Calculated properties

Compound, Space group, System, Theory, Result
monoclinic TiNb5 intermetallic, C2/m, "W substituting for Ti (W_Ti), site fraction 1/4", LDA, density of states N(E) averaged over approximately E_F ± 0.4 eV 1.419 states/eV per atom
trigonal tantalum vanadium carbide Ta5VC3, P3m1, "neutral vanadium monovacancy (v_V), simulation box of 36 atoms", PBEsol, density of states N(E) averaged over approximately E_F ± 0.4 eV 0.415 states/eV per atom
tetragonal lanthanum nickel iridium germanide La2Ni3IrGe4, P4mm, -, r²SCAN+rVV10, density of states N(E) averaged over approximately E_F ± 0.4 eV 0.632 states/eV per atom
orthorhombic V2RhPt intermetallic, Cmmm, "neutral antisite vanadium on the Pt sublattice, simulation box of 32 atoms", HSE06, density of states N(E) averaged over approximately E_F ± 0.4 eV 0.670 states/eV per atom
orthorhombic ScHfZrTi5 intermetallic, Amm2, -, r2SCAN, density of states N(E) averaged over approximately E_F ± 0.4 eV 0.995 states/eV per atom; alloy formation enthalpy from the Amm2 parent compounds ScHfZr6 and ScHfTi6 4.507 meV/atom
rhombohedral Ta7Cr6 intermetallic, R-3m, -, PBEsol, density of states N(E) averaged over approximately E_F ± 0.4 eV 0.863 states/eV per atom; Voigt–Reuss–Hill shear modulus 77.02 GPa; isotropic Young's modulus in the Voigt–Reuss–Hill (VRH) scheme 208.5 GPa; C11 350.5 GPa; C12 188.2 GPa; C13 180.4 GPa
rhombohedral S2Sc4Se, R-3m, -, r²SCAN+SOC, density of states N(E) averaged over approximately E_F ± 0.4 eV 0.603 states/eV per atom
orthorhombic Pt2CuAl6 intermetallic, Immm, -, LDA, density of states N(E) averaged over approximately E_F ± 0.4 eV 0.395 states/eV per atom
monoclinic HfSeTe, Pm, -, r²SCAN+D3(BJ), density of states N(E) averaged over approximately E_F ± 0.4 eV 0.125 states/eV per atom
Pt2Sn3, P63/mmc, -, r2SCAN, density of states N(E) averaged over approximately E_F ± 0.4 eV 0.309 states/eV per atom
cubic CrIr3 intermetallic, Pm-3m, "Ni substituting for Ir (Ni_Ir), 16.7% Ni-doped", vdW-DF-C09, density of states N(E) averaged over approximately E_F ± 0.4 eV 0.996 states/eV per atom; electron spin polarization in an energy window around E_F 37.42 %; total spin moment per cell 2.404 Bohr magnetons; largest local magnetic moment (spin contribution) 1.588 Bohr magnetons
monoclinic Y3Ir2Pd intermetallic, C2/m, -, TM, density of states N(E) averaged over approximately E_F ± 0.4 eV 0.459 states/eV per atom
monoclinic C6N2Ti7W, Pm, -, HSE06, density of states N(E) averaged over approximately E_F ± 0.4 eV 0.236 states/eV per atom
hexagonal Ru7Ir3 intermetallic, P-6m2, "Cu substituting for Ru (Cu_Ru) (site 1 of 4), 4.76% Cu-doped", HSE06, density of states N(E) averaged over approximately E_F ± 0.4 eV 0.676 states/eV per atom
orthorhombic GeMo2Si9W3, Fmm2, "neutral antisite Ge on the W sublattice (Ge_W) (next to 3 Ge and 7 Si), simulation box of 45 atoms", PBEsol, density of states N(E) averaged over approximately E_F ± 0.4 eV 0.209 states/eV per atom
tetragonal yttrium cobalt silicide YCo9Si2, I41/amd, "As substituting for Si (As_Si), site fraction 1/4", PBEsol, density of states N(E) averaged over approximately E_F ± 0.4 eV 1.205 states/eV per atom; electron spin polarization in an energy window around E_F -39.21 %; total spin moment per cell 17.98 Bohr magnetons; largest local magnetic moment (spin contribution) 1.120 Bohr magnetons